DFT results

Within r²SCAN+rVV10, the etch step (*O)SiF3 + HF(g) + H2O(g) → *OH + H2O(g) + SiF4(g) (HF breaking the last Si-O back bond, with H2O as the proton's relay; once the site has reacted with 1 HF) on amorphous SiO2 slab carrying 4.1 F atoms per nm² of surface (at the Si that starts bonded to F at 1.56, F at 1.57, F at 1.57 and O at 1.61 Å, whose 1.61 Å bond breaks, 1.45 nm² cell) (remark: one patch of a glass that a learned potential made; one site of one small amorphous model; the saddle may be that of another motion; the surface is metastable, as it has a lower form) is found to have a dipole change Δμ per cell along the outward surface normal (TS minus starting surface) of 0.15 e Å.